DFT results

Crystal & Symmetry & Case & Functional & Remark & Result \\
\hline
pair of neutral Sc and Ga atoms in vacuum & - & lowest electronic state found, relative to the separate atoms & scalar-relativistic ωB97M-V & not checked against measurements & E$_{int}$ at R = 0.2 Å 11859.7 eV; E$_{int}$ at R = 0.25 Å 7215.8 eV; E$_{int}$ at R = 0.3 Å 4661.4 eV; E$_{int}$ at R = 0.35 Å 3183.6 eV; E$_{int}$ at R = 0.4 Å 2276.3 eV; E$_{int}$ at R = 0.45 Å 1645.0 eV \\
pair of neutral Br and Ta atoms in vacuum & - & lowest electronic state found, head-on collision, by centre-of-mass energy & scalar-relativistic PBE0 & not checked against measurements; lacks spin-orbit coupling, which matters here & closest-approach distance at 1 eV 1.849 Å; closest-approach distance at 3 eV 1.781 Å; closest-approach distance at 10 eV 1.635 Å; closest-approach distance at 30 eV 1.432 Å; closest-approach distance at 100 eV 1.164 Å \\
formation of Rh(NH2)2Cl(PF3) from RhCl(PF3) and N2H4 by gas-phase oxidative addition & - & - & CCSD(T)//ωB97X-D3(BJ) & the same calculation in ωB97M-V missed its lab check on activation energies; its basis overbinds saddles with such heavy atoms, so the barrier is probably too low & H(TS) − H(separated reactants) at 298 K on the triplet (S = 1) surface 37.9 kJ/mol \\
CH3NCH2 adsorbed on W(110) & - & - & detailed balance with unit sticking on RPBE//rev-vdW-DF2 & the same calculation in rev-vdW-DF2 missed its lab check on binding energies & log10 of the desorption rate constant in s⁻¹ at 200 °C -0.8; log10 of the desorption rate constant in s⁻¹ at 300 °C 2.4; log10 of the desorption rate constant in s⁻¹ at 400 °C 4.7 \\
the gas-phase dissociative electron attachment e⁻ + WCl4(NH2) → WCl3(NH2)⁻ + Cl & - & - & B2GP-PLYP-D3(BJ)//ωB97X-D3(BJ) & not checked against measurements & thermochemical threshold at 0 K 1.62 eV \\
the gas-phase reaction ZrBr4 → ZrBr3 + Br & - & - & PBE0-D3(BJ) & not checked against measurements & ΔH_298K of reaction 405.1 kJ/mol; reaction entropy at 298 K and 1 bar 148 J/(mol K) \\
CoSi$_{2}$ & Fm-3m & Pd$_\text{i}$ defect & DFT (PBEsol) & not checked against measurements & E$_{f}$ − E$_{f}$,min for Pd sites, Co-rich limit bounded by zero native defect formation energy 0.51 eV; E$_{f}$ − E$_{f}$,min for Pd sites, Si-rich limit bounded by zero native defect formation energy 1.36 eV; E$_{f}$ − E$_{f}$,min for Pd sites at mid-range chemical potentials 0.93 eV \\
gas-phase dissociation Hacnac → CH3NHC(CH2)CHC(O)CH3 + H & - & parent molecule: 4-methylamino-3-penten-2-one & r2SCAN-D4//ωB97X-D3(BJ) & not checked against measurements & bond cleavage energy at 0 K 3.67 eV \\
monoclinic HfO$_{2}$ & P2$_{1}$/c & Ni$_\text{Hf}$ defect, charge -2, spin 1, about C1 symmetry, nucleus: O with 1 Ni at 1.97 Å and 2 Hf at 1.97 to 2.06 Å, 1.97 Å from the atom with the most spin & r2SCAN on HSE06 geometries & - & ¹⁷O NQCC -1.14 MHz; spin density integrated over the atom's Voronoi cell 0.058 electrons \\
gaseous AlH2Br & - & name: bromodihydridoaluminium & PBE0-D3(BJ)//ωB97X-D3(BJ) & not checked against measurements & electron affinity at the fixed neutral geometry 0.31 eV; adiabatic electron affinity (EA_a) 0.83 eV; vertical detachment energy (VDE) of the anion 1.69 eV \\
InGaZnO$_{4}$ (amorphous, quench rate = 270 K/ps) & - & O atom (bonded to 3 In and 1 Ga at 1.90 to 2.36 Å), defect-free, quenched sample 3 & r2SCAN with semicore states & such values missed their lab check; a learned potential made the glass & ¹⁷O quadrupolar coupling constant C_Q -2.87 MHz \\
gas-phase ion-pair formation e⁻ + Ti(NEtMe) → Ti⁻ + NEtMe⁺ (rearranged) + e⁻ & - & - & r2SCAN-D4//ωB97X-D3(BJ) & not checked against measurements; a ground state's spin is unsure & thermochemical threshold at 0 K 7.99 eV \\
fluorinated anatase TiO2(101), with 5.2 terminal F and 5.2 bridging F per nm² & - & etch step *TiF2 + *O + HF(g) + HF(g) → *TiF2-F + *O-H + HF(g) (HF splitting its H-F bond over TiF2 and O, with a second HF as the proton's relay), 1.16 nm² cell & r2SCAN+rVV10 & charges from the smooth valence density & Bader charge on the reacting O in the TS -1.27 e; Bader charge on the reacting Ti in the TS 2.42 e \\
α-cristobalite SiO$_{2}$(101) surface with a single-silanol density of 4.9 nm⁻² & - & reaction O-GaEt2* + H2O → O-GaEt(OH)* + C2H6 (co-reactant's ligand exchange; following O-H* + GaEt3 → O-GaEt2* + C2H6; the grafted Ga is bonded to one O and one OH of the surface), 1.63 nm² cell & r2SCAN+rVV10 & - & difference in zero-point energy between the transition state and the adsorbed state -0.13 eV; ΔZPE of the transition state relative to the separated reactants -0.03 eV; ZPE shift of the initial-state adsorption energy (before reaction) 0.10 eV; ZPE correction to the reaction energy, separated reactants → separated products 0.05 eV \\
amorphous ZrO2 on amorphous Al2O3 & - & O atom (bonded to 1 Al at 1.84 Å and 2 Zr at 2.06 to 2.10 Å; 1.7 Å from the defect's centre; 1.3 Å into the amorphous ZrO2 from the interface) at an O vacancy (charge +2; 1.7 Å into the amorphous ZrO2 from the interface) in a stack & HSE06 hybrid DFT & one small model of the interface; includes a wider rearrangement of the stack & ground-state intrinsic atomic orbital (IAO) charge on the oxygen atom -0.80 e \\
gas-phase reaction LiF → Li + F & - & - & a collision-limit estimate on r2SCAN-D4//PBE0-D3(BJ) & not checked against measurements & upper-limit estimate of log10(k$_{∞}$ / s⁻¹) at T = 200 °C -46.2; upper-limit estimate of log10(k$_{∞}$ / s⁻¹) at T = 300 °C -35.4; upper-limit estimate of log10(k$_{∞}$ / s⁻¹) at T = 400 °C -27.9 \\